DFT results

r2SCAN meta-GGA run on monoclinic VO₅P (space group C2/c) finished: Vzz at the V nucleus = -8.45 ×10²¹ V/m², (Vxx − Vyy)/Vzz at the V site = 0.26, magnitude of the V quadrupole coupling constant = 10.6 MHz, highest ν_NQR(V) = 2.26 MHz, Vzz at the P nucleus = 1.42 ×10²¹ V/m², (Vxx − Vyy)/Vzz at the P site = 0.67
r2SCAN meta-GGA run on tetragonal ZrNbNi₂Ge₄ (zirconium niobium nickel germanide) (space group P4mm) finished: Vzz at the Zr nucleus = -1.34 ×10²¹ V/m², (Vxx − Vyy)/Vzz at the Zr site = 0.00, magnitude of the Zr quadrupole coupling constant = 5.71 MHz, highest ν_NQR(Zr) = 1.71 MHz, Vzz at the Nb nucleus = -4.61 ×10²¹ V/m², (Vxx − Vyy)/Vzz at the Nb site = 0.00
r2SCAN meta-GGA run on hexagonal intermetallic ScTiAl₆ (space group P-6m2) finished: Vzz at the Sc nucleus = 2.10 ×10²¹ V/m², (Vxx − Vyy)/Vzz at the Sc site = 0.00, magnitude of the Sc quadrupole coupling constant = 11.2 MHz, highest ν_NQR(Sc) = 2.40 MHz, Vzz at the Ti nucleus = -1.00 ×10²¹ V/m², (Vxx − Vyy)/Vzz at the Ti site = 0.00
r2SCAN meta-GGA run on NaTlMgF6 (space group P42nm) finished: Vzz at the Na nucleus = 0.57 ×10²¹ V/m², (Vxx − Vyy)/Vzz at the Na site = 0.74, magnitude of the Na quadrupole coupling constant = 1.44 MHz, highest ν_NQR(Na) = 0.784 MHz, Vzz at the Tl nucleus = 9.50 ×10²¹ V/m², (Vxx − Vyy)/Vzz at the Tl site = 0.66
r2SCAN meta-GGA run on orthorhombic intermetallic Sc₂Ru₃Ga₃ (space group Pmmm) finished: Vzz at the Sc nucleus = 1.57 ×10²¹ V/m², (Vxx − Vyy)/Vzz at the Sc site = 0.40, magnitude of the Sc quadrupole coupling constant = 8.36 MHz, highest ν_NQR(Sc) = 1.76 MHz
r2SCAN meta-GGA run on hexagonal intermetallic Zr₃Pd₂CuAl₃ (space group P-62m) finished: Vzz at the Al nucleus = -1.29 ×10²¹ V/m², (Vxx − Vyy)/Vzz at the Al site = 0.67, magnitude of the Al quadrupole coupling constant = 4.56 MHz, highest ν_NQR(Al) = 1.28 MHz
r2SCAN meta-GGA run on tetragonal intermetallic VCu₄Au₅ (space group P4/mmm) finished: Vzz at the V nucleus = -0.58 ×10²¹ V/m², (Vxx − Vyy)/Vzz at the V site = 0.00, magnitude of the V quadrupole coupling constant = 0.726 MHz, highest ν_NQR(V) = 0.156 MHz
r²SCAN+rVV10 run on triclinic C₃₀H₃₂N₂O₂S₂Si₂ (space group P-1) finished: Vzz at the N nucleus = -8.15 ×10²¹ V/m², (Vxx − Vyy)/Vzz at the N site = 0.02, magnitude of the N quadrupole coupling constant = 4.03 MHz, highest ν_NQR(N) = 3.04 MHz, Vzz at the Si nucleus = 3.44 ×10²¹ V/m², (Vxx − Vyy)/Vzz at the Si site = 0.05
r2SCAN meta-GGA run on rhombohedral MgCdIn₄S₈ (magnesium cadmium indium sulfide) (space group R3m) finished: Vzz at the Mg nucleus = -0.032 ×10²¹ V/m², (Vxx − Vyy)/Vzz at the Mg site = 0.00, magnitude of the Mg quadrupole coupling constant = 0.153 MHz, highest ν_NQR(Mg) = 0.046 MHz, Vzz at the Cd nucleus = 3.74 ×10²¹ V/m², (Vxx − Vyy)/Vzz at the Cd site = 0.00
r²SCAN+rVV10 run on C18H15N3O (space group P-1) finished: Vzz at the O nucleus = -14.7 ×10²¹ V/m², (Vxx − Vyy)/Vzz at the O site = 0.22, magnitude of the O quadrupole coupling constant = 9.12 MHz, highest ν_NQR(O) = 2.71 MHz
r²SCAN+rVV10 run on C30H28N2NiS4 (space group P-1) finished: Vzz at the N nucleus = -7.12 ×10²¹ V/m², (Vxx − Vyy)/Vzz at the N site = 0.04, magnitude of the N quadrupole coupling constant = 3.52 MHz, highest ν_NQR(N) = 2.68 MHz, Vzz at the Ni nucleus = -16.3 ×10²¹ V/m², (Vxx − Vyy)/Vzz at the Ni site = 0.10
r²SCAN+rVV10 run on tetragonal Ni₅GeTe₂ (space group I4/mmm) finished: Vzz at the Ge nucleus = -2.73 ×10²¹ V/m², (Vxx − Vyy)/Vzz at the Ge site = 0.00, magnitude of the Ge quadrupole coupling constant = 12.9 MHz, highest ν_NQR(Ge) = 2.15 MHz, Vzz at the Te nucleus = -8.64 ×10²¹ V/m², (Vxx − Vyy)/Vzz at the Te site = 0.00